Computed values

Formula  Space group  Case  expt.  Theory  Remark  Result
rock-salt PbSe  #225  -  smallest direct gap = 0.29 eV (rocksalt, 300 K, direct)  B3PW91  -  calculated minimum direct band gap 1.114 eV
MoOSe  P4/nmm  -  -  DFT (PBEsol)  -  mass per unit volume 7.095 g/cm³; average nearest-neighbor distance 2.281 Å; lattice parameter along the a axis 3.277 Å; c lattice constant 8.320 Å; average nearest-neighbor distance at the 4-coordinate Mo site 2.078 Å
BN  #42  (010) biaxial strain, ε = +2.4%  unstrained BN (hexagonal, P63/mmc): band gap = 6.4 eV (approximate)  DFT (PBEsol)  -  calculated VBM–CBM gap 3.2 eV
BaO6BrCl  #9  (010) biaxial strain, ε = +2.4%  -  PBE+D3  doubtful  electron effective mass 1.73 mₑ